Within HSE06, a Va_O center in m-hafnium oxide (4-fold Hf-coordinated O site, mean distance 2.20 Å, total magnetic moment 0 μB for q = 0 and 1 μB for q = -1) (remark: the host also self-traps holes; such energies were too low in their lab check) is found to have a vertical PL energy, valence band hole captured by the defect at q = -1 of 4.54 eV.